Computed values

MnFe2Ni (P4/mmm), at 2.5 GPa | DFT-r2SCAN | lowest q = 0 optical phonon frequency ν_opt (minus sign if imaginary): 184.4 cm^-1
Cs2VI3F (Immm) | DFT-r2SCAN | lowest q = 0 optical phonon frequency ν_opt (minus sign if imaginary): 27.29 cm^-1
MgIn3 (I4/mmm, #139) | DFT-PBEsol | lowest q = 0 optical phonon frequency ν_opt (minus sign if imaginary): 70.62 cm^-1
Rh3PdGa2 (P2/m) | SevenNet-l3i5 (machine-learned potential) | lowest q = 0 optical phonon frequency ν_opt (minus sign if imaginary): 52.43 cm^-1
Tl3H2F (Immm, #71), at 1.5 GPa | DFT-HSE06 | lowest q = 0 optical phonon frequency ν_opt (minus sign if imaginary): -1083 cm^-1
SrGeN2 (I-42d, #122) | DFT-r2SCAN | lowest q = 0 optical phonon frequency ν_opt (minus sign if imaginary): 127.7 cm^-1
wolframite-type NiMoO4 (P2/c), +2.4% uniaxial strain along [100], other dimensions held | DFT-HSE06 (remark: not the ground state) | lowest q = 0 optical phonon frequency ν_opt (minus sign if imaginary): 90.87 cm^-1
L10 CoPt (P4/mmm), -1.2% uniaxial strain along [110] | MACE-MPA-0 (machine-learned potential) | lowest q = 0 optical phonon frequency ν_opt (minus sign if imaginary): 142.0 cm^-1
Bi3AsSe6 (R3m, #160), +1% biaxial strain in the (0001) plane | SevenNet-0+D3(BJ) (machine-learned potential) | lowest q = 0 optical phonon frequency ν_opt (minus sign if imaginary): -55.49 cm^-1
anti-CdI2-type Ti2O (P-3m1, #164), +1.5% shear strain between [11-20] and [1-100] | DFT-HSE06 | lowest q = 0 optical phonon frequency ν_opt (minus sign if imaginary): 177.3 cm^-1
CaPdRuSi2 (I-4m2) | DFT-PBEsol | lowest q = 0 optical phonon frequency ν_opt (minus sign if imaginary): 163.4 cm^-1
Co4Rh (I4/m, #87), +1% biaxial strain in the (001) plane | DFT-r2SCAN | lowest q = 0 optical phonon frequency ν_opt (minus sign if imaginary): 173.1 cm^-1
PdSb2 (Pnnm), +2.4% uniaxial strain along [010] | DFT-r2SCAN | lowest q = 0 optical phonon frequency ν_opt (minus sign if imaginary): 72.84 cm^-1
Mg4ScAg (P4/mmm, #123) | DFT-r2SCAN | lowest q = 0 optical phonon frequency ν_opt (minus sign if imaginary): 83.56 cm^-1
ScGa2 (P6/mmm) | DFT-PBEsol | lowest q = 0 optical phonon frequency ν_opt (minus sign if imaginary): 51.58 cm^-1
LiZn2GaCd (I-4m2, #119) | PET-MAD-S 1.6 (machine-learned potential) | lowest q = 0 optical phonon frequency ν_opt (minus sign if imaginary): 70.58 cm^-1
TaVSi2P2 (P4mm, #99) | DFT-HSE06 | lowest q = 0 optical phonon frequency ν_opt (minus sign if imaginary): 129.1 cm^-1
Mg6Zr2NbPb3 (C2/m, #12) | DFT-PBEsol | lowest q = 0 optical phonon frequency ν_opt (minus sign if imaginary): 68.16 cm^-1
AuZn2AlTe4 (I-42m, #121) | HISS | lowest q = 0 optical phonon frequency ν_opt (minus sign if imaginary): 40.19 cm^-1
PtS (P42/m, #84), -4.5% uniaxial strain along [110] | PET-MAD-S 1.6 (machine-learned potential) | lowest q = 0 optical phonon frequency ν_opt (minus sign if imaginary): 85.20 cm^-1
Nb3W5 (Im-3m, #229) | DFT-PBEsol | lowest q = 0 optical phonon frequency ν_opt (minus sign if imaginary): 142.2 cm^-1 | λe-ph: 0.208 | mean free path le of conduction electrons at 300 K: 22.57 nm
D022 TaAl3, +1.5% shear strain between [100] and [001] | DFT-r2SCAN | lowest q = 0 optical phonon frequency ν_opt (minus sign if imaginary): 164.8 cm^-1
1T-TiS2 (P-3m1, #164) | rVV10 | lowest q = 0 optical phonon frequency ν_opt (minus sign if imaginary): 105.8 cm^-1
TaRh2 (Cmcm, #63), -3.6% biaxial strain in the (010) plane | DFT-HSE06 | lowest q = 0 optical phonon frequency ν_opt (minus sign if imaginary): 94.04 cm^-1
Ti6O (P-31m, #162), +1.2% uniaxial strain along [0001] | DFT-r2SCAN | lowest q = 0 optical phonon frequency ν_opt (minus sign if imaginary): 151.6 cm^-1
C15 NbCo2, +3% biaxial strain in the (001) plane, other dimensions held | DFT-PBEsol | lowest q = 0 optical phonon frequency ν_opt (minus sign if imaginary): -79.66 cm^-1
Cu5SnSb (P4/mmm, #123) | DFT-PBEsol | lowest q = 0 optical phonon frequency ν_opt (minus sign if imaginary): 78.58 cm^-1 | phonon contribution to the basal-plane electrical resistivity at 300 K: 7.965 micro-ohm cm | c-axis electron-phonon resistivity at 300 K: 9.935 micro-ohm cm | λe-ph: 0.292 | mean free path le of conduction electrons at 300 K: 13.95 nm
Ti2Ag (I4/mmm, #139), +2% uniaxial strain along [100] | DFT-r2SCAN | lowest q = 0 optical phonon frequency ν_opt (minus sign if imaginary): 131.9 cm^-1
Mo2WRu3Ni6 (C2/m), -2.4% biaxial strain in the (001) plane | PET-OMat-S (machine-learned potential) | lowest q = 0 optical phonon frequency ν_opt (minus sign if imaginary): 86.01 cm^-1
NiCu2 (I4/mmm, #139) | PET-OMat-S (machine-learned potential) | lowest q = 0 optical phonon frequency ν_opt (minus sign if imaginary): 160.7 cm^-1
K2AcLaS4 (P2/m, #10) | MACE-MPA-0 (machine-learned potential) | lowest q = 0 optical phonon frequency ν_opt (minus sign if imaginary): 60.19 cm^-1
1T-VSe2 (P-3m1) | r2SCAN+D3(BJ) (remark: doubtful: the cell's symmetry or starting geometry may have kept it from a lower structure) | lowest q = 0 optical phonon frequency ν_opt (minus sign if imaginary): 125.6 cm^-1